1. orthorhombic TaWN2 (tantalum tungsten nitride) [#25], neutral W vacancy (V(W)), periodic cell with 32 atoms: r2SCAN meta-GGA density of states within about 0.4 eV of the Fermi level 0.210 states/eV per atom
2. Au3Cd [Pm-3m], (111) surface, 9.7 Å film: MS2 (remark: doubtful) density of states within about 0.2 eV of the Fermi level 0.296 states/eV per atom
3. monoclinic mercurous sulphate (Hg2SO4) [#13], neutral S vacancy (V(S)), periodic cell with 28 atoms: r2SCAN+D3(BJ) computed widest gap near the Fermi level 1.212 eV, computed gap between filled and empty levels 0.865 eV
4. trigonal W2Mo2S7Te [#156], neutral Mo-on-W antisite defect (Mo(W)) (next to 6 S), 36-atom supercell, referenced to the pure elements: optB88-vdW (remark: doubtful: it includes the strain energy of another functional's geometry) formation energy -0.14 eV
5. hexagonal dipalladium silicide (Pd2Si) [#189], (10-10) surface, t_film = 22.4 Å: revPBE density of states within about 0.2 eV of the Fermi level 0.226 states/eV per atom
6. rock-salt LiCl [Fm-3m], (110) surface, 14.3 Å film: PBE+D3 ionization potential 6.79 eV
7. trigonal copper gallium disulfide (CuGaS2) [#156], (11-20) surface, t_film = 7.5 Å: GGA-PBEsol computed smallest direct gap 1.056 eV [experiment: bulk CuGaS2 (chalcopyrite, I-42d): band gap 2.5 eV (298 K, direct)]
8. orthorhombic ordered SnS0.5Se0.5 [#31], (100) surface, t_film = 8.2 Å: PET-MAD-S 1.6 (machine-learned potential) surface energy 0.41 J/m2